compound	space group	theory	calculated VBM–CBM gap [eV]
orthorhombic TiMgLi2O4	Pmn21, No. 31	DFT (r2SCAN)	5.45
tetragonal VTaCu6S8	P-4m2, No. 115	hybrid DFT (HSE06)	2.16